Computed values

| formula | symmetry | system | theory | result |
|---|---|---|---|---|
| orthorhombic La2InBi5 | Cmmm, #65 | (010) face, top layer La, then 2 Bi and, on the other side, top layer InBi3, then La | r2SCAN+rVV10 | avg. surface energy γs 0.66 J/m²; azimuthally averaged mean surface stress (tensile > 0) 1.3 N/m |
| tetragonal TbPd2Si2 | I4/mmm, #139 | (001) face, top layer half a layer of Si, then Tb and, on the other side, top layer half a layer of Si, then 2 Pd | r²SCAN | avg. surface energy γs 1.64 J/m²; azimuthally averaged mean surface stress (tensile > 0) 1.3 N/m |
| monoclinic Hg2CdS3 | Cc, #9 | (13-3) face, top layer Hg2CdS3, then Hg2CdS3 | r2SCAN+rVV10 | avg. surface energy γs 0.44 J/m²; azimuthally averaged mean surface stress (tensile > 0) 0.2 N/m |
| hexagonal Sc5Bi3S | P63/mcm, #193 | (0001) face, top layer ScS (out of Sc2S), then Sc3Bi3 and, on the other side, top layer Sc (out of Sc2S), then Sc3Bi3 | r²SCAN | avg. surface energy γs 0.83 J/m²; azimuthally averaged mean surface stress (tensile > 0) 0.9 N/m |
| hexagonal Y3Mg3PdGa2 | P-62m, #189 | (10-10) face, top layer half a layer of Mg, then Ga and, on the other side, top layer half a layer of Mg, then YMgPd | r²SCAN | avg. surface energy γs 1.29 J/m²; azimuthally averaged mean surface stress (tensile > 0) 0.7 N/m |
| Li4NpO5 | I4/m | (101) surface, ending in Li over O and, on the other side, ending in O over Li, O and Np | r²SCAN | avg. surface energy γs 0.91 J/m²; energy of filled surface states above the top of the valence band 0.16 eV; unoccupied surface-state position below the conduction band edge 0.13 eV; azimuthally averaged mean surface stress (tensile > 0) -0.2 N/m |
| Ag2In2Te3S | C2 | (20-1) surface, ending in Ag over S and, on the other side, ending in Te over In | r2SCAN+rVV10 | avg. surface energy γs 0.44 J/m²; azimuthally averaged mean surface stress (tensile > 0) 0.0 N/m |
| orthorhombic WMo3 | Immm, #71 | (011) face, top layer Mo, then Mo and W and, on the other side, top layer Mo, then W | r²SCAN | avg. surface energy γs 3.48 J/m²; azimuthally averaged mean surface stress (tensile > 0) 3.1 N/m |
| Al5O8 | P63mc | (10-13) surface, ending in AlO2 (out of AlO6) over AlO3 and, on the other side, ending in 2 O over Al, 4 O (out of AlO6) and AlO2 | r²SCAN | avg. surface energy γs 1.24 J/m²; azimuthally averaged mean surface stress (tensile > 0) 0.4 N/m |
| TmP5 | P21/m | (010) surface, ending in TmP over P and, on the other side, ending in P over P and P | r²SCAN | avg. surface energy γs 0.98 J/m²; energy of filled surface states above the top of the valence band 0.24 eV; azimuthally averaged mean surface stress (tensile > 0) 1.1 N/m |
| Co2TaAl | Fm-3m | (111) surface, ending in Al over Co and, on the other side, ending in Co over Ta | r²SCAN | avg. surface energy γs 3.03 J/m²; azimuthally averaged mean surface stress (tensile > 0) 1.6 N/m |
| Ta2NbMoB4 | Amm2 | (102) surface, ending in Mo over 2 B and, on the other side, ending in Ta over 2 B and Nb | r²SCAN | avg. surface energy γs 3.44 J/m²; azimuthally averaged mean surface stress (tensile > 0) 2.8 N/m |
| orthorhombic BaCaSn2O6 | Pmn21, #31 | (100) face, top layer O, then O and 2 Sn and, on the other side, top layer BaCaO2, then O | r²SCAN | avg. surface energy γs 1.21 J/m²; energy of filled surface states above the top of the valence band 0.18 eV; unoccupied surface-state position below the conduction band edge 0.90 eV; azimuthally averaged mean surface stress (tensile > 0) 2.2 N/m |
| Ca3Zn8 | Immm | (001) surface, ending in Zn over Zn and Ca and, on the other side, ending in Ca over Zn | r²SCAN | avg. surface energy γs 1.06 J/m²; azimuthally averaged mean surface stress (tensile > 0) -0.1 N/m |
| tetragonal Sc4Pd3Cu | P4/mmm, #123 | (100) face, top layer half a layer of Sc, then Pd3Cu | r²SCAN | avg. surface energy γs 1.80 J/m²; azimuthally averaged mean surface stress (tensile > 0) 0.8 N/m |
| orthorhombic Ca2NiRhSn4 | Amm2, #38 | (100) face, top layer half a layer of Sn, then CaNi and, on the other side, top layer half a layer of Sn, then Sn and CaRh | r²SCAN | avg. surface energy γs 0.93 J/m²; azimuthally averaged mean surface stress (tensile > 0) 1.1 N/m |